orthorhombic antimony(III) selenide, vanadium replacing antimony, Wyckoff position 4c, coordinated by 5 Se at an average distance of 2.84 Å by r2SCAN+rVV10 => nearest-neighbour V–Se distance, charge state +2 2.23 Å, magnitude of the V displacement from its lattice site for defect charge +2 0.71 Å, nearest-neighbour V–Se distance, charge state +1 2.26 Å, magnitude of the V displacement from its lattice site for defect charge +1 0.73 Å, nearest-neighbour V–Se distance, charge state 0 2.39 Å, magnitude of the V displacement from its lattice site for defect charge 0 0.49 Å